SrMg2GeSi in #107 | r2SCAN meta-GGA | bulk modulus B 54 GPa
CsBC3ClF9 in #198 | r2SCAN meta-GGA | bulk modulus B 9 GPa
ScNiP in #62 | r2SCAN meta-GGA | bulk modulus B 158 GPa
MgAu4Zn2Ga in #166 | r2SCAN meta-GGA | bulk modulus B 114 GPa
La3Al2Sn4 in C2/m | r2SCAN meta-GGA | bulk modulus B 58 GPa
Y3BiO7 in #63 | r2SCAN meta-GGA | bulk modulus B 157 GPa
hcp Sm in P63/mmc | r2SCAN meta-GGA | bulk modulus B 35 GPa [experiment: Sm (α, R-3m): bulk modulus 37.8 GPa (298 K)]
Fr2KScF6 in Fm-3m | r2SCAN meta-GGA | bulk modulus B 37 GPa